Calculated properties

CoCuBaF6 in C2, no. 5, (100) surface plane, 5.6 Å slab | DFT-HSE06 | calculated band gap Eg 2.66 eV